First-principles data

Q: What does r2SCAN give for Ir-193 Moessbauer spectrometry of LaRhIrGa₂ (I-4m2)?
A: The chemical isomer shift of Ir relative to iridium metal is -0.04 mm/s.